{"formula": "MnB4O7", "sg": "Cmcm", "xc": "GW (G0W0@r²SCAN)", "calculated direct gap Eg^dir [eV]": 7.94, "calculated band gap in the presence of spin-orbit coupling [eV]": 7.93, "quasiparticle weight at the valence band maximum": 0.80, "Z_CBM": 0.79}
{"formula": "Fr2PdCl5", "sg": "P4/mmm", "xc": "HSE06 hybrid DFT", "calculated direct gap Eg^dir [eV]": 1.60}
{"formula": "Y6O5F8", "sg": "P21212", "xc": "r2SCAN meta-GGA", "calculated direct gap Eg^dir [eV]": 5.84}
{"formula": "Cu2MnSiS4", "sg": "Pmn21", "xc": "HSE06 hybrid DFT", "calculated direct gap Eg^dir [eV]": 2.90}